DFT results

Within r²SCAN, ordered CaTe0.5Se0.5 (P4/mmm) (remark: doubtful: it includes the strain energy of another functional's geometry) is found to have an energy of mixing from CaSe and CaTe in the Fm-3m structure of 48.07 meV/atom.